DFT results

Task: estimate the MS1 result for NbSiC2 (space group Pmc21, No. 26) (remark: doubtful: it includes the strain energy of another functional's geometry).
Answer: E_f 0.14 eV atom⁻¹

Task: estimate the SevenNet-0 (machine-learned potential) result for YCuF6 (space group R-3m, No. 166).
Answer: E_f -2.52 eV atom⁻¹

Q: What does r2SCAN give for Ta2Nb4FeIr (space group Pm, No. 6)?
A: The E_f is -0.21 eV atom⁻¹.

Task: estimate the HSE06 result for TiNi3 (space group I4/mmm) (remark: doubtful: it includes the strain energy of another functional's geometry).
Answer: E_f -0.37 eV atom⁻¹
In the lab, TiNi3 (P63/mmc) shows a formation enthalpy of -140.16 kJ/mol (298 K).